First-principles data

Crystal, Symmetry, Case, Method, Remark, Result, experimental value
LiBaInCl6 (11-20), #149, film 13.1 angstroms in thickness, HSE06, -, calculated smallest direct gap 4.439 eV, -
KLaS2, #166, -, PBEsol+D3(BJ), -, calculated smallest direct gap 2.798 eV, -
ZnTa2O6 (001), #136, film 4.6 angstroms in thickness, HSE06, -, calculated smallest direct gap 2.317 eV, bulk ZnTa2O6 (Pbcn): band gap = 4.36 eV
ZrGeO4 (110), #141, film 4.7 angstroms in thickness, HSE06, -, calculated smallest direct gap 5.120 eV, -
Ca2PtO4 (100), #55, film 5.7 angstroms in thickness, SCAN+rVV10, -, calculated smallest direct gap 0.608 eV, -
Cs2In2As2S, -, "(110)-oriented slab, about 12 Å thick, orientation given in the ordered crystal's axes, with potassium in place of the outermost cesium", PBEsol, -, calculated smallest direct gap 1.125 eV, -
MgCd2ZnSe4, P3m1, "(11-20) surface, 4.2 Å film", r2SCAN, -, calculated smallest direct gap 2.878 eV, -
BiSb2GaSe6, #8, "freestanding sheet, 1 layer thick", LDA, -, calculated smallest direct gap 0.747 eV, -
GaAl4P2As3, #44, -, HSE12, -, calculated smallest direct gap 2.449 eV, -
K2CdSnS4 (100), #121, film 15.4 angstroms in thickness, HSE06, -, calculated smallest direct gap 3.364 eV, -
C3NH5Br, #2, -, HSE06+D3, -, calculated smallest direct gap 4.937 eV, -
Sr2HfBiO6 (010), #14, film 11.9 angstroms in thickness, HSE06, -, calculated smallest direct gap 2.869 eV, -
Sr2Zn3O5 (010), #71, film 4.2 angstroms in thickness, HSE06, -, calculated smallest direct gap 3.405 eV, -
InRhO3 perovskite (100), -, film 5.4 angstroms in thickness, HSE06, -, calculated smallest direct gap 1.538 eV, -
ScSe2, #2, "freestanding sheet, 2-layer slab", HISS+SOC, -, calculated smallest direct gap 3.062 eV; hole conductivity effective mass (directional harmonic mean) 1.747 mₑ, -
HfZrSSe3, #8, -, HSE06@PBE, -, calculated smallest direct gap 1.328 eV, -
TeSe2, #5, "freestanding sheet, 2-layer slab", evGW0@r2SCAN, -, calculated smallest direct gap 3.089 eV, -
Cd2OSe, Cmc21, "(110) surface, 10.8 Å film", r2SCAN+D3(BJ)-ATM, "doubtful: the cells may differ in a second way, such as a distortion that only some of them made, so their differences needn't come from the stated change", calculated smallest direct gap 0.998 eV, -
InGa2Al2Sb5 (010), #8, film 6.6 angstroms in thickness, HISS, -, calculated smallest direct gap 1.099 eV, -
Sr2AgO2Br (11-20), #166, film 6.0 angstroms in thickness, HSE06, -, calculated smallest direct gap 3.144 eV, -
CaYAgS3, #11, -, HISS, -, calculated smallest direct gap 2.444 eV; hole conductivity effective mass (directional harmonic mean) 0.573 mₑ, -
BaZnP, -, "(010)-oriented slab, with a thickness of about 12 Å, orientation given in the ordered crystal's own axes", HSE06, -, calculated smallest direct gap 0.703 eV, -
In2Ga2S3Se3 (100), #5, film 9.5 angstroms in thickness, HSE06, -, calculated smallest direct gap 1.523 eV, -
ZnSnAsSb (010), #9, film 8.6 angstroms in thickness, HSE06, -, calculated smallest direct gap 1.299 eV, -